## rocksalt TmAs (No. 225)
r2SCAN results
remark: 4f levels left out
computed band gap: 0.00 eV

## Sr<sub>2</sub>CoO<sub>2</sub>Br<sub>2</sub> (No. 139)
r2SCAN+U+rVV10 results
V/N: 19.4 Å3/atom